First-principles data

antipolar orthorhombic Pbca ZrO₂ with a calcium cation fraction of 3.12% and a compensating oxygen-vacancy concentration of 1.56% of O sites, -2% biaxial strain relative to the polar phase's (111) plane, lowest-energy orientation for this phase, one Zr₃₁CaO₆₃ SQS cell by HSE06 on r²SCAN+rVV10 geometries (remark: not checked against measurements) → calculated energy gap (counting any defect levels) 5.25 eV
BaAlGeF (P4/nmm, No. 129), r2SCAN lattice parameters and atomic positions by r²SCAN → mean Fermi velocity vF 4.55 ×10⁵ m/s
an extra Cl atom in amorphous WN, mean over cells by r²SCAN on a learned potential's geometries (remark: a learned potential made the glass; too high, as those sites weren't relaxed in DFT) → median energy of its other sites above the most stable 4.46 eV
Ni₅Al₃ (Cmmm, No. 65), in the setting with a < b by RPBE (remark: not checked against measurements) → EPC constant λ 0.192, λtr (∥ a) 0.218, λtr (∥ b) 0.215, λtr along the c axis 0.198, ω_log 19.6 meV